Computed values

We ran DFT-HSE06 on Cd7STe6 (space group R3m) (+1% biaxial strain in the (0001) plane) and found that its theoretical E_g is 1.23 eV.
When Fe3Sn2Ge (space group P6/mmm) (spins up-up-down) is calculated with DFT-PBEsol, the theoretical E_g is 0.00 eV.
When VPt4 (space group C2/m) is calculated with DFT-HSE06, the theoretical E_g is 0.00 eV.
We ran AM05 on Sr2LuInTe4 (space group Imma) (C2/m order with 62% unlike pairs) and found that its theoretical E_g is 0.00 eV.
When TiMoIr4Ag2 (space group P-4m2) is calculated with DFT-PBEsol, the theoretical E_g is 0.00 eV.
When C5P4 (space group R3c) is calculated with BEEF-vdW, the theoretical E_g is 2.91 eV.
We ran DFT-HSE06 on Zr3Pt4Sb2As2 (space group I-42m) and found that its theoretical E_g is 1.01 eV.
We ran rVV10 on NdOAt (space group P4/nmm) (remark: doubtful) and found that its theoretical E_g is 0.59 eV.
We ran GW (G₀W₀@PBE) on CS14 (space group R-3m) (at 8 GPa) and found that its theoretical E_g is 3.11 eV.
When Rb4WO5 (space group I4) is calculated with DFT-HSE06, the theoretical E_g is 4.26 eV.
We ran M05 on tetragonal strontium tungsten oxide and found that its theoretical E_g is 7.17 eV.
When ZrS2O6 (space group P-3m1) is calculated with HSE06+D3 (remark: doubtful: it relaxed to a cell whose proportions differ from the given one's by over 8%), the theoretical E_g is 5.10 eV.
When Ti3VMoN5 (space group R3m) is calculated with HSEsol, the theoretical E_g is 0.00 eV.
We ran HSE06+D3 on Ga5H9 (space group I4mm) (at 0.5 GPa) and found that its theoretical E_g is 3.19 eV.
We ran DFT-PBEsol on In4NAs2Sb (space group R3m) (ε_[0001] = -2%, uniaxial) and found that its theoretical E_g is 0.00 eV.
We ran DFT (LDA) on C2H9N11O8 (space group C2/c) (at 1 GPa) and found that its theoretical E_g is 2.75 eV.